First-principles data

According to hybrid DFT (HSE06), the magnesium copper phosphide MgCuP (P4/nmm, tetragonal) has an electron effective mass of 0.46 electron masses.
At the DFT (r2SCAN) level, the sodium tantalum vanadium sulfide Na2TaVS4 (P-62m, hexagonal) shows an electron effective mass of 0.64 electron masses.
At the HLE17 level, the cadmium mercury zinc sulfide CdHgZn2S4 (I-42m, tetragonal) shows an electron effective mass of 0.20 electron masses.
At the DFT (r2SCAN) level, the zinc platinum oxide Zn2PtO4 (Cmmm, orthorhombic) shows an electron effective mass of 0.30 electron masses.
According to HLE16, SiP2O6F2 (P-3) (-0.75% biaxial strain in the (0001) plane) has an electron effective mass of 0.92 electron masses.
According to DFT-PBEsol, Y3SbO6 (R-3, rhombohedral) has an electron effective mass of 2.66 electron masses.
At the mBEEF level, tI16-B2CO shows an electron effective mass of 0.44 electron masses.
At the rVV10 level, C2H6O6 (P2_1/c, monoclinic) (remark: doubtful) shows an electron effective mass of 3.86 electron masses.